Simulation summary

We ran B3LYP on Zn15Be16SnSe32 (I-4) and found that its theoretical band gap with spin-orbit coupling is 2.27 eV, its density is 4.66 g/cm³ and its energy above competing phases is 44 meV/atom.
When Ni7SnB16O32 (C2) is calculated with r2SCAN+U, the theoretical band gap with spin-orbit coupling is 1.08 eV.